Sr2Sb2O2S3 [C2/m], biaxial ε∥ = -2.4%, (001) plane by r2SCAN meta-GGA => longest distance from S to its first shell of neighbours 3.351 Å, strain normal to the (001) plane 1.413 %
Fr2ScInI6 [Fm-3m] by HSE06 hybrid DFT => volume 48.4 Å³/atom
1T-TiS2 [P-3m1], +3.6% shear strain between [1-100] and [11-20] by HSE06+D3(BJ) => energy relative to the unstrained cell 5.187 meV/atom, shear stress 2.564 GPa
MgPbC4N4S4 [I-4] by TM => formation energy -0.12 eV/atom
Tl2TiBr6 [C2/m] by HSE06 hybrid DFT => formation energy -1.24 eV/atom
L12 Ni3Co [Pm-3m], biaxial ε∥ = +1.6%, (001) plane by HSE06 hybrid DFT => calculated band gap 0.00 eV
NiPtAl2 [P4/mmm] by r2SCAN+rVV10 => density of states within about 0.2 eV of the Fermi level 0.408 states/eV per atom, mean Fermi velocity 6.676 10⁵ m/s
AgInSb [Fmmm] by r2SCAN meta-GGA (remark: doubtful: it relaxed to a cell whose proportions differ from the given one's by over 8%) => volume 24.1 Å³/atom